Calculations on IrO(EtCp) adsorbed on Ir(211) with rev-vdW-DF2 yield a minimum Ir-Ir bond length between adsorbate and surface of 2.56 Å, a shortest adsorbate-to-substrate C–Ir bond distance of 2.19 Å, a shortest adsorbate-to-substrate O–Ir bond distance of 2.04 Å, a maximum C-C bond length within the adsorbate of 1.53 Å, an Ir–C bond length in the adsorbate of 2.12 Å and an Ir–O bond length in the adsorbate of 1.89 Å.